When ZrNb$_{7}$ [P2/m, monoclinic] is calculated with ADP (force field), the bulk modulus is 131 GPa.
We ran DFT (LDA) on GePbCSn [R3m, rhombohedral] and found that its bulk modulus is 70 GPa.
When MoRu$_{2}$Ir$_{2}$Al$_{4}$ [P3m1, trigonal] is calculated with PET-OMat-S (machine-learned potential), the bulk modulus is 158 GPa.
We ran DFT-PBE on bcc elemental tantalum and found that its bulk modulus is 196 GPa. As measured, it has a bulk modulus of 200 GPa (298 K, isothermal).
We ran MACE-MPA-0 (machine-learned potential) on LuCu2InO4 [P-3m1] and found that its bulk modulus is 117 GPa.
When Mg$_{4}$GeSiO$_{8}$ [P3m1, trigonal] is calculated with SevenNet-0 (machine-learned potential), the bulk modulus is 106 GPa.
When Zn2SSe [P3m1] is calculated with PET-OMat-S (machine-learned potential), the bulk modulus is 62 GPa.
When platinum [Fm$\bar{3}$m, cubic] is calculated with DFT-PBE, the bulk modulus is 247 GPa. When Pt (Fm-3m) is measured, the bulk modulus is 278 GPa (compressibility).